{"formula": "PdSeO3", "sg": "P21/m", "case": "sheet, 1 layer", "xc": "rev-vdW-DF2", "E_vac − E_VBM [eV]": 5.4}
{"formula": "WHfC", "sg": "P3m1", "xc": "DFT-PBEsol", "formation energy from the elements [eV/atom]": -0.5}
{"formula": "ordered In0.25Ga0.75N", "sg": "P6_3mc", "case": "neutral Ga on the In site, 48-atom supercell, elemental reference states", "xc": "DFT (r2SCAN)", "defect formation enthalpy ΔHf [eV]": -1.1}
{"formula": "WTiTe3Se", "case": "sheet", "xc": "DFT (r2SCAN)", "remark": "doubtful: it includes the strain energy of another functional's geometry", "mixing energy relative to isostructural WTiTe4 and WTiSe4 sheets [meV/atom]": -18.16}
{"formula": "ordered La3AgSi0.5Ge0.5S7", "sg": "P3", "xc": "DFT (r2SCAN)", "effective mass of electrons [mₑ]": 1.02}
{"formula": "pyrite-type tin dioxide", "sg": "Pa-3", "case": "(001)-oriented surface, t_film = 7.7 Å", "lab value": "bulk SnO2 (rutile, P42/mnm): band gap = 3.7 eV", "xc": "RPBE", "calculated VBM–CBM gap [eV]": 0.8}
{"formula": "ordered Cd0.5Zn0.5Se", "sg": "R3m", "xc": "DFT-PBEsol", "volume per atom [Å³ per atom]": 25}
{"formula": "Rb2CdICl3", "sg": "Immm", "xc": "DFT-PBE", "directionally averaged hole effective mass (harmonic mean) [mₑ]": 0.784}
{"formula": "Au3Pd2", "sg": "C2/m", "case": "(100)-oriented surface, t_film = 4.0 Å", "xc": "rev-vdW-DF2", "remark": "doubtful: it includes the strain energy of another functional's geometry", "γ_surf [J m-2]": 1.5}
{"formula": "LiC6", "sg": "P6/mmm", "case": "(10-10)-oriented surface, t_film = 11.2 Å", "xc": "DFT (r2SCAN)", "workfunction [eV]": 5.7}
{"formula": "HfSiSe (hafnium silicon selenide)", "sg": "P4/nmm", "case": "(100)-oriented surface, t_film = 3.6 Å", "xc": "DFT-PBE", "mean nearest-neighbor separation [Å]": 2.517, "height difference between the highest and lowest nuclei in the film [Å]": 3.018, "shortest interatomic distance d_min [Å]": 2.454}
{"formula": "ordered Si2.5Ge1.5C", "sg": "I-4m2", "xc": "MACE-MPA-0 (machine-learned potential)", "remark": "doubtful: it relaxed to a cell whose proportions differ from the given one's by over 8%", "bulk elastic modulus [GPa]": 93}